{"formula": "orthorhombic AuO3Sc", "sg": "Cmmm", "xc": "r2SCAN+rVV10", "calculated maximum bandgap in the neighbourhood of the Fermi energy [eV]": 0.989, "calculated E_gap (HOMO-LUMO) [eV]": 0.989}
{"formula": "TlHfS2Cl", "sg": "P21/m", "xc": "HSE06 hybrid DFT", "a [Å]": 8.501, "b-axis lattice constant [Å]": 3.709, "c lattice constant [Å]": 8.923, "D_calc [g/cm^3]": 5.889, "avg. NN distance rNN [Å]": 2.628, "∠(a, c) of the conventional cell [deg]": 104.7}
{"formula": "tetragonal CuOSSc", "sg": "P4/nmm", "case": "(100) slab, slab thickness = 14.4 Å", "xc": "HISS", "remark": "doubtful: the cells may differ in a second way, such as a distortion that only some of them made, so their differences needn't come from the stated change", "electron affinity [eV]": 1.9}
{"formula": "RbMnSe2", "sg": "I-4m2", "case": "(100) surface, 3.9 Å film", "xc": "vdW-DF-cx", "remark": "doubtful: it includes the strain energy of another functional's geometry", "E_surf [J/m2]": 0.5}
{"formula": "Ba3HfTi2O9", "sg": "Amm2", "xc": "MACE-MPA-0+D3(BJ) (machine-learned potential)", "G_Hill [GPa]": 84.95, "polycrystalline Young's modulus (Hill) [GPa]": 209.4, "Poisson's ratio (Voigt–Reuss–Hill average)": 0.232}
{"formula": "tetragonal Ag7Al", "sg": "I4/mmm", "xc": "PET-OMat-S (machine-learned potential)", "frequency of the lowest Γ-point optical mode (negative values denote imaginary frequencies) [cm^-1]": 69.94}
{"formula": "trigonal Hf3Ni4Si2", "sg": "P31m", "case": "neutral nickel-site vacancy (VNi) (9-fold site), 27 atoms per supercell, pure elements as reference", "xc": "r2SCAN meta-GGA", "E_form [eV]": 0.7}
{"formula": "trigonal Al2As2InSb", "sg": "P3m1", "case": "selenium-on-arsenic substitution (SeAs) (site 3 of 4), site fraction 1/12", "xc": "r2SCAN meta-GGA", "remark": "doubtful", "substitution energy E_sub [eV]": 0.5}
{"formula": "tetragonal Co2GePSr", "sg": "I4mm", "case": "neutral phosphorus-on-cobalt antisite (PCo), 25 atoms per supercell, pure elements as reference", "xc": "PET-OMat-S (machine-learned potential)", "E_form [eV]": 1.9}
{"formula": "MoNbS2Se2", "case": "free-standing 2D crystal", "xc": "r2SCAN meta-GGA", "average DOS within approximately ±0.4 eV of the Fermi level [states/eV per atom]": 0.511}
{"formula": "monoclinic Cu2Pd2Pt", "sg": "Pm", "xc": "HISS", "ΔE_mix vs. R-3m Pt3Cu2 and R-3m Pd3Cu2 [meV atom⁻¹]": 3.495}
{"formula": "rhombohedral Ni4PdPt2", "sg": "R3m", "case": "aluminum-on-nickel substitution (AlNi) (next to 9 Ni and 3 Pd), x_Al = 6.25%", "xc": "r2SCAN meta-GGA", "a [Å]": 2.669, "c lattice constant [Å]": 44.31, "average distance from the impurity site to the 12 nearest atoms [Å]": 2.616, "ΔV_atom/V_atom [%]": 0.183}
{"formula": "monoclinic C3Hf2Nb2", "sg": "C2/m", "xc": "PET-OMat-S (machine-learned potential)", "frequency of the lowest Γ-point optical mode (negative values denote imaginary frequencies) [cm^-1]": 136.4}
{"formula": "tetragonal Ag3Pd4Te", "sg": "I4/mmm", "case": "neutral silver-on-palladium antisite (AgPd), 32 atoms per supercell, pure elements as reference", "xc": "DFT (PBEsol)", "E_form [eV]": 0.4}
{"formula": "tetragonal CaPt3Sc2", "sg": "P4/mmm", "case": "(110) slab, slab thickness = 9.2 Å", "xc": "MS-B86bl", "remark": "doubtful: it includes the strain energy of another functional's geometry", "E_surf [J/m2]": 1.0}
{"formula": "SrCu2SnSb2", "sg": "P-3m1", "case": "Ge substituting for Sb, 1 in 8", "xc": "DFT (PBEsol)", "average DOS within approximately ±0.4 eV of the Fermi level [states/eV per atom]": 0.266}